Simulation summary

Q: What does ωB97M-V//PBE0-D3(BJ) give for the gas-phase reaction MoO(OMe)4 → MoO(OMe)3 + OMe (remark: not checked against measurements; unsure, as CCSD(T) disagrees)?
A: The bond dissociation enthalpy at 298 K is 256.4 kJ/mol, the Gibbs energy of reaction at 298 K and 1 bar is 195 kJ/mol, the Gibbs energy of reaction at 500 K and 1 bar is 154 kJ/mol and the Gibbs energy of reaction at 700 K and 1 bar is 114 kJ/mol.

Task: estimate the PBE0-D3(BJ) result for the gas-phase reaction Ag(hfac)(N2) → Ag(hfac) + N2 (hfac: hexafluoroacetylacetonato) (remark: not checked against measurements).
Answer: bond dissociation enthalpy at 298 K 41.4 kJ/mol and reaction entropy at 298 K and 1 bar 126 J/(mol K)